Simulation summary

PrV2Al20 [Fd-3m, No. 227] / r²SCAN / field gradient Vzz (Pr) 0.00 ×10²¹ V/m² / field gradient Vzz (V) -2.22 ×10²¹ V/m² / field gradient's asymmetry (V) 0.00 / quadrupole coupling size (V) 2.80 MHz / highest NQR line (V) 0.599 MHz
Cs5Rb3Cl8 [R-3m, No. 166] / r2SCAN+rVV10 / field gradient Vzz (Rb) -0.84 ×10²¹ V/m² / field gradient's asymmetry (Rb) 0.97 / quadrupole coupling size (Rb) 2.73 MHz / highest NQR line (Rb) 1.56 MHz
CaNiCuGa2 [I-4m2] / r²SCAN / field gradient Vzz (Ca) -0.86 ×10²¹ V/m² / field gradient's asymmetry (Ca) 0.00 / quadrupole coupling size (Ca) 0.847 MHz / highest NQR line (Ca) 0.181 MHz / field gradient Vzz (Ni) -0.40 ×10²¹ V/m² / field gradient's asymmetry (Ni) 0.00
MgPd3 [Pmmn] / r²SCAN / field gradient Vzz (Mg) -0.05 ×10²¹ V/m² / field gradient's asymmetry (Mg) 0.85 / quadrupole coupling size (Mg) 0.262 MHz / highest NQR line (Mg) 0.071 MHz
YScS [Pmmn, No. 59] / r²SCAN / field gradient Vzz (S) -0.78 ×10²¹ V/m² / field gradient's asymmetry (S) 0.31 / quadrupole coupling size (S) 1.31 MHz / highest NQR line (S) 0.664 MHz
Ti2AgAl [P4/mmm, No. 123] / r²SCAN / field gradient Vzz (Al) -2.33 ×10²¹ V/m² / field gradient's asymmetry (Al) 0.00 / quadrupole coupling size (Al) 8.25 MHz / highest NQR line (Al) 2.47 MHz
La4SiAs2S [P2/m, No. 10] / r2SCAN+rVV10 / field gradient Vzz (Si) 0.67 ×10²¹ V/m² / field gradient's asymmetry (Si) 0.98 / field gradient Vzz (S) -0.91 ×10²¹ V/m² / field gradient's asymmetry (S) 0.63 / quadrupole coupling size (S) 1.53 MHz / highest NQR line (S) 0.813 MHz
Pd2PtSb4 [C2/m, No. 12] / r²SCAN / field gradient Vzz (Pd) -1.61 ×10²¹ V/m² / field gradient's asymmetry (Pd) 0.79 / quadrupole coupling size (Pd) 25.7 MHz / highest NQR line (Pd) 7.03 MHz
V2RuB2 [P4/mbm, No. 127] / r²SCAN / field gradient Vzz (V) 1.62 ×10²¹ V/m² / field gradient's asymmetry (V) 0.21 / quadrupole coupling size (V) 2.03 MHz / highest NQR line (V) 0.434 MHz / field gradient Vzz (Ru) 10.6 ×10²¹ V/m² / field gradient's asymmetry (Ru) 0.00
Rb2InNpCl6 [P21/c] / r2SCAN+U / field gradient Vzz (Rb) -1.96 ×10²¹ V/m² / field gradient's asymmetry (Rb) 0.81 / quadrupole coupling size (Rb) 6.31 MHz / highest NQR line (Rb) 3.48 MHz / field gradient Vzz (In) -1.23 ×10²¹ V/m² / field gradient's asymmetry (In) 0.46
AgGaTeSe [I212121] / r2SCAN+rVV10 / field gradient Vzz (Te) -26.1 ×10²¹ V/m² / field gradient's asymmetry (Te) 0.94 / field gradient Vzz (Se) -20.5 ×10²¹ V/m² / field gradient's asymmetry (Se) 0.60
RbAcSiTe4 [P21/m, No. 11] / r2SCAN+rVV10 / field gradient Vzz (Si) 0.67 ×10²¹ V/m² / field gradient's asymmetry (Si) 0.73